Calculated properties

PBE force theorem, Monte Carlo gives Fe₆NiRh [I4/mmm] (transition: Curie) a TC (magnetic force theorem) of 1391 K. GGA-PBE predicts that FeCoSi₂ [P2₁] has a formation energy of -0.56 eV per atom. r²SCAN gives ScSn₂ [I4₁/amd] a magnetic moment per atom of 0.00 μB per atom. r2SCAN+rVV10 gives LuBiCl₆ [P6̄] a calculated density of 5.14 g/cm3 and an atomisation energy per atom of 3.76 eV per atom. r²SCAN gives K₂AgAuO₄ [Amm2] a G-modulus of 17 GPa and a Young's modulus (Y) of 43 GPa. AFQMC on the volume (against r2SCAN) predicts that Zn2TiGeN4 [I-4] has an auxiliary-field quantum Monte Carlo correction to the volume of 1.4 %. GGA-PBE predicts that NiH [F-43m] has a formation energy of -0.02 eV per atom. In experiments on NiH (Fm-3m), the formation enthalpy is -4.4 kJ/mol. r²SCAN predicts that beta-germanium(IV) nitride has a calculated density of 5.27 g/cm3, a ΔE vs. competing phases of -155 meV atom⁻¹ and an atomisation energy per atom of 4.56 eV per atom. As measured, Ge3N4 (hexagonal) has a density of 5.25 g/cm³ (powder, 298 K).